formula, space group, case, theory, formation energy [eV]
Hf2Mo3Si, P63/mmc, "neutral Si-on-Hf antisite, 36-atom cell, from the pure elements", PET-OMAD-S (machine-learned potential), 1.54